Simulation summary

crystal, case, theory, remark, "log10 of the reactive sticking coefficient at 300 °C, neglecting site blocking by the layer"
CH3OH(ads) → CH3O(ads) + H(ads) on Ir(211) at a CH2CHCH2 precoverage of 1.8 nm⁻², lateral cell area: 1.09 nm², harmonic transition-state theory on RPBE//rev-vdW-DF2, any barrier to entering the layer is left out, -6.8